Simulation summary

Formula; Space group; Case; Theory; Defect formation energy [eV]
MoSi₄C₅; #160; point defect V_C× (site 4 of 5), relative to the pure elements, supercell of 40 atoms; GGA-PBEsol; 3.45